Calculated properties

Formula	Case	Theory	CQ(¹⁷O) [MHz]	net spin within the atom's Voronoi cell [electrons]
monoclinic ZrO2	Tc_Zr center, charge +2, spin 1/2, about C1 symmetry, nucleus: O with 1 Tc at 1.98 Å and 2 Zr at 2.12 to 2.13 Å, 1.98 Å from the atom with the most spin	r²SCAN on HSE06 geometries	-4.81	0.014